Simulation summary

- Rb3BiU3Se8 (#166): r2SCAN+rVV10 rubidium electric field gradient (Vzz) -4.41 ×10²¹ V/m², EFG asymmetry (Rb) 0.61, magnitude of e²qQ/h at the Rb site 14.2 MHz, highest pure quadrupole resonance frequency of rubidium 7.55 MHz, bismuth electric field gradient (Vzz) -14.3 ×10²¹ V/m², EFG asymmetry (Bi) 0.00
- FrAgMgS2 (Cmme): r2SCAN+rVV10 NN Ag–S separation 2.37 angstrom, NN Mg–S separation 2.46 angstrom, NN Fr–S separation 3.62 angstrom